DFT results

According to rev-vdW-DF2, ordered PtS1.6Se0.4 (space group P-3m1) (+1% uniaxial strain along [1-100]) has an average volume per atom of 18.6 A^3/atom.
According to BLYP, Ag2ZnF4 (space group I4/mmm) has an average volume per atom of 15.1 A^3/atom.
According to PBEsol, Mn2FeGa (space group P4/mmm) has an average volume per atom of 11.6 A^3/atom.
According to PBEsol, CoAlGe (space group P4/nmm) has an average volume per atom of 13.9 A^3/atom.